Computed values

Al3Pd3Y2Ca [Amm2, no. 38] by r²SCAN -> volume per atom 20.0 A^3/atom
Cu2Bi2SrO4Se2 [I4/mmm, no. 139] by r2SCAN+rVV10 -> density of states at the Fermi energy 0.55 per eV per atom
AlGaCdTeS3 [P1, no. 1] by r2SCAN+rVV10 -> EFG tensor eigenvalue Vzz for Cd -4.04 ×10²¹ V/m², (Vxx − Vyy)/Vzz at the Cd site 0.98, EFG tensor eigenvalue Vzz for Ga 0.90 ×10²¹ V/m², (Vxx − Vyy)/Vzz at the Ga site 0.80, unsigned quadrupole coupling constant (QCC) of Ga 3.71 MHz, highest-frequency Ga NQR line 2.04 MHz
PuLa3K4O8 [R-3m, no. 166] by r2SCAN shifted to the HSE06 gap -> computed absorption onset relative to the band gap 0.14 eV, absorption threshold for vertical transitions at α = 10 μm⁻¹ 6.15 eV, absorption coefficient at 589 nm from direct transitions 0.00 per μm, maximum theoretical PV efficiency for a 0.5-micrometer-thick absorber (direct absorption only) 7.2 %
PuBaCsBr6 [P-31c, no. 163] by r2SCAN+U -> heat of formation -2.17 eV per atom
ZrAs8O18 [C2/c, no. 15] by r²SCAN -> density of states effective mass for electrons 3.6 m_e, effective density of states for electrons at T = 300 K 1.7e+20 cm⁻³, energy offset of the second conduction band from the first 0.00 eV, hole mass 2.4 m_e, hole density-of-states effective mass 2.3 m_e, effective density of states in the valence band at 300 K 8.8e+19 cm⁻³
NH4TiOF3 [Pma2, no. 28] by r2SCAN+rVV10 -> hole effective mass along the a axis 0.97 m_e, mh* along c 2.8 m_e
Cs2GeO2 [P-1, no. 2] by r2SCAN+rVV10 -> computed E_gap 1.94 eV
NpAg3Cl7 [Cm, no. 8] by r2SCAN+U -> NN Ag–Cl separation 2.48 Å, NN Np–Cl separation 2.61 Å
KLiHfCl6 [P-31c] by r2SCAN+rVV10 -> EFG tensor eigenvalue Vzz for K -0.72 ×10²¹ V/m², (Vxx − Vyy)/Vzz at the K site 0.00, unsigned quadrupole coupling constant (QCC) of K 1.05 MHz, highest-frequency K NQR line 0.525 MHz, EFG tensor eigenvalue Vzz for Li 0.00 ×10²¹ V/m², EFG tensor eigenvalue Vzz for Hf -1.04 ×10²¹ V/m²
Ca2LaSn [P4/mmm] by r²SCAN -> Sn 5p orbital occupancy per atom 3.7, normalized first moment of the occupied Sn 5p projected density of states about EF -1.91 eV
AlIrSr [Pbcm, no. 57] by r²SCAN -> unsigned quadrupole coupling constant (QCC) of Al 9.73 MHz, highest-frequency Al NQR line 2.71 MHz
AlGa4RhY [P4/mmm, no. 123] by r²SCAN -> EFG tensor eigenvalue Vzz for Al 1.21 ×10²¹ V/m², (Vxx − Vyy)/Vzz at the Al site 0.00, unsigned quadrupole coupling constant (QCC) of Al 4.28 MHz, highest-frequency Al NQR line 1.28 MHz
Pu3ZnBa4O12 [P-1, no. 2] by r2SCAN+U -> computed band-gap energy (incl. SOC) 1.27 eV
Sc4Co2NiIr [R-3m] by r²SCAN -> worst-axis ρ0λ 16.2 ×10⁻¹⁶ Ω m², degree of transport spin polarisation 59 %
Na4Al3Ge3O12Br [P-43n] by r2SCAN shifted to the HSE06 gap -> long-wavelength index of refraction 1.54, high-frequency relative permittivity 2.37, index of refraction at 589 nm 1.56, Abbe number (νd) 49, absorption threshold for vertical transitions at α = 1 μm⁻¹ 5.51 eV, computed absorption onset relative to the band gap 0.04 eV
Y4GeBi2Se [P2/m] by r2SCAN+rVV10 -> Fermi-level DOS projected onto Y 4d orbitals (per eV per Y atom) 0.17, Fermi-level DOS projected onto Ge 4s orbitals (per eV per Ge atom) 0.001, Fermi-level DOS projected onto Ge 4p orbitals (per eV per Ge atom) 0.16, Fermi-level DOS projected onto Bi 6s orbitals (per eV per Bi atom) 0.001, Fermi-level DOS projected onto Bi 6p orbitals (per eV per Bi atom) 0.13, Fermi-level DOS projected onto Se 4p orbitals (per eV per Se atom) 0.027
Cu5Ni5Y2 [Pmmm, no. 47] by r²SCAN -> worst-axis ρ0λ 16.2 ×10⁻¹⁶ Ω m²
Rh6YGe3Si [P-6m2, no. 187] by r²SCAN -> C_abs/V of a small sphere in water (400–700 nm) 14 μm²/μm³, C_abs/V of a small sphere in water (700–1350 nm) 4.5 μm²/μm³
PdFeF6 [R-3, no. 148] by r2SCAN+U shifted to the HSE06 gap -> long-wavelength index of refraction 1.82, high-frequency relative permittivity 3.33, index of refraction at 589 nm 1.93, birefringence in the long-wavelength limit 0.091, birefringence (λ = 589 nm) 0.091, absorption threshold for vertical transitions at α = 1 μm⁻¹ 2.37 eV
C10H8N4I4 [P-1] by r2SCAN+rVV10 -> heat of formation 0.08 eV per atom
Hf2PdZnGe2 [Pmc21] by r²SCAN -> heat of formation -0.62 eV per atom
SnAuZr6 [Pm-3, no. 200] by r²SCAN -> shear modulus 64.1 GPa, modulus of elasticity 162 GPa, Poisson ratio (ν) 0.26, density ρ 8.32 g cm⁻³, B 114 GPa, AU 0.25
BaZn2B2O6 [P-1, no. 2] by r2SCAN + spin-orbit coupling -> valence-band spin splitting 0.00 meV, spin-splitting parameter α of the valence band 0.00 eV Å, spin splitting of the conduction band 0.00 meV, spin-splitting strength α in the conduction band 0.00 eV Å